DFT results

Crystal  Space group  Case  Method  Result
V3Cr3Mn2  Pmmm  -  rev-vdW-DF2  density of states within about 0.4 eV of the Fermi energy 0.624 states/eV per atom
MoPd2Au2  P-3m1  neutral Mo vacancy, 35 atoms per supercell  GGA-PBEsol  density of states within about 0.4 eV of the Fermi energy 0.603 states/eV per atom
UPt2Sn  P63/mmc  -  optB86b-vdW+SOC  density of states within about 0.4 eV of the Fermi energy 1.604 states/eV per atom; maximum local spin moment 0.725 Bohr magnetons; largest absolute orbital contribution to an atom's magnetic moment 0.675 Bohr magnetons
ZrPt6Sn  P4/mmm  Hf incorporated on the Zr sublattice, 1 out of 4  HSE  density of states within about 0.4 eV of the Fermi energy 0.223 states/eV per atom